{"compound": "Zn2NCl", "space_group": "R3m", "system": "sheet, 1 layer", "method": "LDA", "remark": "doubtful", "ionization energy [eV]": 4.46}
{"compound": "Ge(001) surface", "system": "14.4 Å film, hydrogen-capped", "method": "PBEsol", "ionization energy [eV]": 4.52}
{"compound": "MoAsF", "space_group": "R3m", "system": "sheet, 1 layer", "method": "LAK", "remark": "doubtful", "ionization energy [eV]": 5.92}
{"compound": "ordered Ge0.5Sn0.5O2(010) surface", "space_group": "Cmmm", "system": "9.8 Å film", "method": "PBE+D3(BJ)", "ionization energy [eV]": 6.99}
{"compound": "beta-SiC(110) surface", "system": "6.2 Å film, hydrogen-capped", "method": "PBEsol", "ionization energy [eV]": 5.15}
{"compound": "Hf2Zr2P4I3Cl", "system": "sheet", "method": "HSE06@PBE", "remark": "doubtful: the step to a band edge, which was taken from another method's bands, may not hold here", "ionization energy [eV]": 5.83}
{"compound": "ZrSSe", "space_group": "P3m1", "system": "sheet, 2 layers", "method": "rev-vdW-DF2", "remark": "doubtful", "ionization energy [eV]": 5.88}
{"compound": "Ga2S2Se(100) surface", "space_group": "Imm2", "system": "7.5 Å film", "method": "HSE06@PBE", "ionization energy [eV]": 6.84}
{"compound": "LiF(110) surface", "system": "12.9 Å film", "method": "HSE06@PBE", "ionization energy [eV]": 8.96, "measured": "LiF (Fm-3m): ionisation energy 12 eV (approximate value, top of F 2p valence band)"}
{"compound": "CdBe4S3Se2(11-20) surface", "space_group": "R3m", "system": "7.2 Å film", "method": "HSE06", "ionization energy [eV]": 6.63}
{"compound": "beta-V2O5", "system": "sheet, 1 layer", "method": "rev-vdW-DF2", "ionization energy [eV]": 9.09}
{"compound": "ordered InP0.5As0.5(11-20) surface", "space_group": "P3m1", "system": "4.2 Å film", "method": "optB88-vdW", "ionization energy [eV]": 5.46}
{"compound": "ilmenite CdSnO3(0001) surface", "space_group": "R-3", "system": "5.0 Å film", "method": "PBE", "ionization energy [eV]": 6.02}
{"compound": "ordered Mg0.5Zn0.5O(100) surface", "space_group": "Pmn21", "system": "6.6 Å film", "method": "PBE", "ionization energy [eV]": 5.78}
{"compound": "Sn2SSe", "system": "sheet", "method": "LDA", "ionization energy [eV]": 4.30}
{"compound": "ThSiO4(100) surface", "space_group": "I41/amd", "system": "10.7 Å film", "method": "r2SCAN", "ionization energy [eV]": 7.13}